First-principles data

| crystal | system | functional | remark | orientationally averaged effective hole mass (harmonic average) [m_0] |
|---|---|---|---|---|
| M'-YTaO₄ | +2% uniaxial strain along [010] | PBEsol | doubtful | 2.507 |